First-principles data

Within PBEsol ΔSCF on r2SCAN+rVV10 geometries, a surface O atom (bonded to H and Hf, and to Si of the adsorbate; donating an H bond to O; 0.2 Å above the adsorbate-free surface's top heavy atom) beside intact adsorbed SiI4 on hydroxylated (1̄11) face of monoclinic-phase HfO₂ bearing 2.3 terminal and 2.3 bridging OH groups per square nanometer (surface coverage 0.76 nm⁻²) (remark: its lab check passed, but had no case like this; partly dissociated, with a bond stretched by over 18%; at best metastable, as a reacted form is lower) is found to have an EB(O 1s) (adsorbate-free surface E_vac = 0, calibrated to one experimental line) of 537.66 eV and an O 1s core-level shift with respect to the substrate line of 2.32 eV.